First-principles data

Task: estimate the harmonic transition-state theory on optB88-vdW//rev-vdW-DF2 result for the reaction Ru(C6H6)(tmm)* → Ru(cyclo[CCHCHCHCHCH])(tmm)* + H* on Ru(0001) precovered with 10.1 H per nm² (1.59 nm² cell, tmm: trimethylenemethane) (remark: the same calculation in rev-vdW-DF2 missed its lab check on clean surfaces' barriers; the barrier may be too high, as the path starts above the reactants' lowest state; the search may have missed a lower arrangement of the layer; any barrier to entering the layer is left out; may be too fast, as any rise to the separated fragments isn't counted).
Answer: log10 of the reactive uptake coefficient at 300 °C, excluding site blocking by the layer 0.0

Task: estimate the harmonic transition-state theory on RPBE//rev-vdW-DF2 result for the reaction Ru(Me-amd)2(CO)2* → Ru(Me-amd)(CO)2* + Me-amd* on Al-terminated RuAl(100) precovered with 13.6 H per nm² (1.61 nm² cell, Me-amd: N,N'-dimethylacetamidinate) (remark: the barrier may be far too high, as the path may not begin at the reactant's lowest pose; any barrier to entering the layer is left out; DFT didn't follow the whole path; may be too fast, as any rise to the separated fragments isn't counted).
Answer: log10 of the reactive uptake coefficient at 300 °C, excluding site blocking by the layer -11.2

Task: estimate the harmonic transition-state theory on r2SCAN+rVV10//rev-vdW-DF2 result for the cleavage of HI* to H* + I* on Ir(111) with a preadsorbed Cl adlayer of areal density 7.8 nm⁻² (cell cross-section 1.03 nm^2) (remark: the same calculation in rev-vdW-DF2 missed its lab check on clean surfaces' barriers; the search may have missed a lower arrangement of the layer; any barrier to entering the layer is left out).
Answer: log10 of the reactive uptake coefficient at 300 °C, excluding site blocking by the layer -0.9

Task: estimate the harmonic transition-state theory on optB88-vdW//rev-vdW-DF2 result for the reaction Rh(cod)(Cp)* → Rh(cod)* + (Cp)* on Rh(211) precovered with 1.1 (Cp) per nm² (1.78 nm² cell, cod: 1,5-cyclooctadiene) (remark: the same calculation in rev-vdW-DF2 missed its lab check on clean surfaces' barriers; may be too fast, as any rise to the separated fragments isn't counted).
Answer: log10 of the reactive uptake coefficient at 300 °C, excluding site blocking by the layer 0.0

Q: What does harmonic transition-state theory on RPBE//rev-vdW-DF2 give for the reaction CO* → C* + O* on Mo(110) precovered with 6.2 Br per nm² (1.12 nm² cell) (remark: the barrier may be too high, as the path starts above the reactants' lowest state; any barrier to entering the layer is left out)?
A: The log10 of the reactive uptake coefficient at 300 °C, excluding site blocking by the layer is -4.5.

Task: estimate the harmonic transition-state theory on RPBE//rev-vdW-DF2 result for the reaction Si3H8* → SiH3SiH2* + SiH3* on Si-terminated C54-TiSi2(111) precovered with 10.3 CH3 per nm² (cell cross-section 1.36 nm^2) (remark: the layer has a lower arrangement that the search missed; the surface itself rearranges; may include a further rebuilding of the surface; only an estimate, as no saddle converged).
Answer: log10 of the reactive uptake coefficient at 300 °C, excluding site blocking by the layer -34.6

Task: estimate the harmonic transition-state theory on r2SCAN+rVV10//rev-vdW-DF2 result for SiH3N(CH3)2* → N(CH3)2* + SiH3* on tetragonal WSi2(112) (Si-terminated) with 9.6 CO/nm² preadsorbed (cell cross-section 1.24 nm^2) (remark: the same calculation in rev-vdW-DF2 missed its lab check on clean surfaces' barriers; the layer has a lower arrangement that the search missed; the surface itself rearranges; counts from the reactant's rearranged layer; the top may be too high, as its layer is in a higher form than the reactant's; the search may have missed a lower arrangement of the layer; may include a further rebuilding of the surface; the layer is metastable; may be too fast, as any rise to the separated fragments isn't counted).
Answer: log10 of the reactive uptake coefficient at 300 °C, excluding site blocking by the layer -14.2